First-principles data

Compound & System & Functional & Remark & Initial-state contribution to the O 1s binding energy shift from the average over O atoms in the defect-free film [eV] & Change in the atom's initial-state O 1s binding energy on introducing the defect [eV] \\
\hline
underdense amorphous InGaZnO₄ of density 5.24 g/cm³ & O atom (bonded to 1 In and 2 Ga; to 1 In, 2 Ga and 1 Zn without the defect; 3.98 Å from the defect) at an O vacancy holding two H (charge 0; as two H on metals; the missing O was bonded to 2 In and 2 Zn; nearest metals In at 1.9 Å, In at 2.2 Å, Zn at 2.3 Å, Zn at 2.3 Å and Ga at 3.4 Å) & r2SCAN & not checked against measurements; a learned potential made the glass; with the core hole its sign may differ & 0.24 & -0.06 \\